Simulation summary

PuCs$_{4}$S$_{4}$ in I-42m, no. 121 was studied in r2SCAN+rVV10, where its electron DOS effective mass equals 30 m_0, its conduction band effective density of states N$_{c}$ at room temperature equals 4.2e+21 per cm³, its separation between the lowest conduction band and the next one of the same spin equals 0.00 eV, its m$_{h}$* equals 17 m_0, its m*$_{DOS}$,h equals 11 m_0 and its N$_{V}$ (300 K) equals 9.5e+20 per cm³.
K$_{3}$TeO$_{3}$F$_{3}$ in R3, no. 146 was studied in r2SCAN meta-GGA, where its electron DOS effective mass equals 0.78 m_0, its conduction band effective density of states N$_{c}$ at room temperature equals 1.7e+19 per cm³, its energy difference between the first and second conduction bands equals 3.24 eV, its m$_{h}$* equals 50 m_0, its m*$_{DOS}$,h equals 39 m_0 and its N$_{V}$ (300 K) equals 6.2e+21 per cm³.